Computed values

1. low-density amorphous structure of InGaZnO4 at 5.53 grams per cubic centimetre, O atom (bonded to 3 In and 1 Zn; 3.52 Å from the defect) at an O vacancy (charge +2; the missing O was bonded to 1 Ga and 2 Zn; nearest metals Zn at 2.3 Å, Ga at 2.3 Å, Ga at 3.0 Å, Zn at 3.2 Å and Ga at 3.8 Å): HSE06 on r²SCAN geometries (remark: such values missed their lab check; a learned potential made the glass; includes a lasting rearrangement of the glass) ¹⁷O NMR quadrupolar coupling parameter C_Q -3.33 MHz